First-principles data

- charge-compensated Sc-doped tetragonal HfO₂ (P42/nmc) with Sc on 6.25% of cation sites and vacancies on 1.56% of O sites, film constrained in plane to the (111) net of the polar phase, biaxially strained by +1%, own lowest-energy orientation, alloy modeled by one Hf₃₀Sc₂O₆₃ SQS: r²SCAN+rVV10 (remark: the tetragonal cell is distorted, and is tetragonal only on average) effective coordination number of Sc 5.7, mean bond length of Sc 2.116 Å, effective coordination number of Hf 6.6, mean bond length of Hf 2.128 Å, effective coordination number of O 3.4, mean bond length of O 2.131 Å
- gaseous W(OH)3, name: trihydroxotungsten: r²SCAN-D4//ωB97X-D3(BJ) (remark: not checked against measurements; a ground state's spin is unsure) vertical ionization energy 7.55 eV, adiabatic ionization energy 6.38 eV, vertical electron affinity 0.61 eV, adiabatic electron affinity 0.79 eV
- adsorbate-free W(100), one impact of a neutral 15 eV He atom, incident along the normal, on a line that passes 1.63 Å from W at the top and 1.06 Å from W 1.5 Å below the top, slab at 0 K: r²SCAN molecular dynamics (remark: not checked against measurements; one trajectory, not a mean) number of the slab's bonds left broken 0.00
- amorphous InGaZnO4 (cooled at 3 K/ps), O atom (bonded to 2 In and 3 Zn; to 2 In and 2 Zn without the defect; 3.58 Å from the defect) at interstitial H (charge -1; as a hydroxyl; nearest metals Ga at 2.4 Å, Ga at 2.4 Å, Zn at 2.5 Å, In at 3.1 Å and In at 3.2 Å): LAK on r²SCAN geometries (remark: such values missed their lab check; a learned potential made the glass; metals trap two of the electrons, and in HSE06 such forms are almost never as stable as charge +1; includes a lasting rearrangement of the glass; the sign means little, as η is near 1) quadrupole coupling C_Q of ¹⁷O -1.87 MHz